We ran RPBE//r2SCAN+rVV10 on the etch step (*O)3Si(OCH3) + HF(g) + H2O(g) → (*O)3SiF + CH3OH(g) + H2O(g) (HF replacing OCH3, with H2O as the proton's relay) on α-cristobalite SiO2(101) with 4.9 OCH3 per nm² (1.63 nm² cell) (remark: r2SCAN+rVV10 missed its lab check on barriers) and found that its intrinsic activation barrier (referenced to the adsorbed reactants) is 1.37 eV, its energy of the transition state with respect to the infinitely separated reactants is 0.81 eV, its backward barrier from the surface-bound products is 0.06 eV and its overall barrier height (greatest energy of any state above any preceding one, desorption steps included) is 1.37 eV.